Computed values

Measurements on unstrained Pr2CuO4 (tetragonal, I4/mmm) find a = 3.95, c = 12.17 Å. With PBE, we obtain for T′-phase Pr2CuO4 (ε_biax = +1% in the (001) plane) a cell length a of 4.010 Å, a c of 11.86 Å, a mass per unit volume of 7.128 g/cm3, a mean nearest-neighbour (NN) spacing of 2.204 Å, a shortest Cu–X distance (X in the first shell) of 2.005 Å and a longest center-to-vertex distance in the Cu coordination polyhedron of 2.005 Å.